Q: What does HSE06 hybrid DFT give for a neutral W vacancy in NbW2Mo8 (C2/m) (33-atom cell)?
A: The density of states within about 0.4 eV of the Fermi level is 0.469 states/eV per atom.

Task: estimate the vdW-DF-C09 result for Ta substituting for Hf in Hf2ZrIr9 (P4/mmm) (1 in 4).
Answer: density of states within about 0.4 eV of the Fermi level 0.681 states/eV per atom

Q: What does r2SCAN meta-GGA give for Ru<sub>3</sub>Nb<sub>3</sub>GeSi<sub>2</sub> (#189)?
A: The density of states within about 0.4 eV of the Fermi level is 0.646 states/eV per atom.

Task: estimate the DFT (PBEsol) result for Au substituting for Ni (site 1 of 3) in Ni3Cu (Pmm2) (1 in 24).
Answer: density of states within about 0.4 eV of the Fermi level 1.427 states/eV per atom, spin polarisation near the Fermi level -52.74 %, net spin moment of the cell 11.32 μB and largest spin moment on one atom 0.570 μB